Computed values

We ran DFT (r2SCAN) on Ca4O3F2 (C2/m) (at 600 K) and found that its cubic forces at classical thermal displacements percent of harmonic is 24, its four phonon percent of heat carrying phonons scattering is 11 and its tunnelling percent of conductivity is 14.
When Sm$_4$Si$_2$O$_7$S$_3$ (I4$_1$/amd) (at 300 K) is calculated with DFT (r2SCAN), the cubic forces at classical thermal displacements percent of harmonic is 14, the four phonon percent of heat carrying phonons scattering is 27 and the tunnelling percent of conductivity is 36.
We ran DFT (r2SCAN) on indium tantalate (Pnc2) (at 300 K) and found that its cubic forces at classical thermal displacements percent of harmonic is 14, its four phonon percent of heat carrying phonons scattering is 3 and its tunnelling percent of conductivity is 3.
We ran DFT (r2SCAN) on LaYO$_2$(O$_2$) (Cm) (at 300 K) and found that its cubic forces at classical thermal displacements percent of harmonic is 18, its four phonon percent of heat carrying phonons scattering is 5 and its tunnelling percent of conductivity is 2.